{"compound": "C6H12N2S4", "space_group": "P-1", "system": "at 2 GPa", "method": "rVV10", "remark": "doubtful: the gap is so narrow that the bands may be inverted", "m_e* [m_e]": 0.46}
{"compound": "YScAl2N4", "space_group": "I-4m2", "method": "DFT (PBEsol)", "remark": "doubtful", "m_e* [m_e]": 0.35}
{"compound": "I3 Pb1 Tl1", "space_group": "Cmcm, orthorhombic", "system": "+3.6% (001) biaxial strain, out-of-plane dimension fixed", "method": "LAK", "m_e* [m_e]": 0.42}
{"compound": "LiNbO3-type ZnSnO3", "space_group": "R3c, rhombohedral", "system": "+1.2% [1-100] uniaxial strain", "method": "WC", "m_e* [m_e]": 0.18}
{"compound": "Bi1 S3 Sc1", "space_group": "R3c, rhombohedral", "method": "DFT (PBEsol)", "m_e* [m_e]": 0.70}
{"compound": "C5H3ClN2O2", "space_group": "P1", "system": "at 4 GPa", "method": "DFT-LDA", "m_e* [m_e]": 1.38}
{"compound": "Ag1 Au2 Cs1 Se2", "space_group": "C2/c, monoclinic", "method": "DFT (PBEsol)", "m_e* [m_e]": 0.40}
{"compound": "C7H6N4Te3", "space_group": "P-1, triclinic", "method": "DFT-LDA", "m_e* [m_e]": 0.99}
{"compound": "Cl", "space_group": "C2/m", "method": "rVV10", "remark": "doubtful", "m_e* [m_e]": 0.67}
{"compound": "Mg5 Se4 Te1", "space_group": "I4/m, tetragonal", "method": "DFT-LDA", "remark": "doubtful", "m_e* [m_e]": 0.26}
{"compound": "Ag3 F1 O4 S1", "space_group": "P-43m, cubic", "system": "under biaxial strain of -1.2% in the (001) plane", "method": "DFT (r2SCAN)", "m_e* [m_e]": 0.43}
{"compound": "Cl6 Rb2 Sn1", "space_group": "Fm-3m, cubic", "system": "fixed K2SnCl6 cell", "method": "BLYP", "m_e* [m_e]": 0.56}
{"compound": "Ge1 Li4 S6 Si1", "space_group": "P1, triclinic", "method": "MS2", "m_e* [m_e]": 1.28}
{"compound": "Ca6 F6 O2 S1", "space_group": "P-31m, trigonal", "method": "r²SCAN+D3(BJ)", "m_e* [m_e]": 0.56}
{"compound": "Ag2 Br6 Ti1", "space_group": "R-3, rhombohedral", "method": "rev-vdW-DF2", "remark": "doubtful", "m_e* [m_e]": 1.09}
{"compound": "Hg1 Li2 S1 Se3 Si1", "space_group": "Cm, monoclinic", "method": "hybrid DFT (HSE06)", "m_e* [m_e]": 0.21}
{"compound": "Mg2Cd3SeTe4", "space_group": "Cm", "method": "DFT (PBEsol)", "m_e* [m_e]": 0.11}
{"compound": "Ca1 Cu2 O2", "space_group": "I41/amd, tetragonal", "method": "r²SCAN+D4", "m_e* [m_e]": 0.26}
{"compound": "Cd1 O3 Pb1", "space_group": "R-3, rhombohedral", "method": "DFT (r2SCAN)", "remark": "doubtful: the gap is so narrow that the bands may be inverted", "m_e* [m_e]": 0.11}
{"compound": "C6H4ClNO", "space_group": "P21", "system": "at 1.5 GPa", "method": "mTASK", "remark": "doubtful", "m_e* [m_e]": 4.94}
{"compound": "FrRb2SbTe4", "space_group": "I-42m", "method": "DFT (PBEsol)", "m_e* [m_e]": 0.46}
{"compound": "Cd4 Hg1 S1 Te4", "space_group": "R3m, rhombohedral", "method": "hybrid DFT (HSE06)", "m_e* [m_e]": 0.08}
{"compound": "CCl3F3Si", "space_group": "C2/m", "system": "at 3 GPa", "method": "r²SCAN+D3(BJ)", "m_e* [m_e]": 1.58}
{"compound": "chalcopyrite CuBSe2", "system": "under biaxial strain of -3% in the (001) plane", "method": "DFT (PBEsol)", "m_e* [m_e]": 0.41}
{"compound": "SnPt2S3Se3", "space_group": "P3m1", "method": "r²SCAN+D3(BJ)", "m_e* [m_e]": 0.50}
{"compound": "Si3GeC2", "space_group": "Cmc21", "system": "+0.5% uniaxial strain along [100]", "method": "DFT (PBEsol)", "m_e* [m_e]": 0.30}
{"compound": "CdAs2", "space_group": "I4122", "system": "-0.8% biaxial strain in the (100) plane", "method": "DFT (PBEsol)", "remark": "doubtful: the gap is so narrow that the bands may be inverted", "m_e* [m_e]": 0.09, "measured": "unstrained CdAs2 (I4122): electron mass 0.2 m_e"}
{"compound": "C4H10Se", "space_group": "P1, triclinic", "system": "under biaxial strain of +1% in the (010) plane", "method": "r²SCAN+D3(BJ)", "remark": "doubtful", "m_e* [m_e]": 1.08}
{"compound": "Be1 Mg2 Te3", "space_group": "Cmc21, orthorhombic", "method": "DFT (r2SCAN)", "remark": "doubtful", "m_e* [m_e]": 0.44}
{"compound": "Bi2Ge2O7", "space_group": "Fd-3m", "method": "DFT (r2SCAN)", "m_e* [m_e]": 0.55}
{"compound": "C10H14O4Pt", "space_group": "P-1, triclinic", "system": "at 6 GPa", "method": "r²SCAN+rVV10", "m_e* [m_e]": 1.85}
{"compound": "Cs1 Cu2 P1", "space_group": "I41/amd, tetragonal", "method": "GLLB-SC", "m_e* [m_e]": 0.53}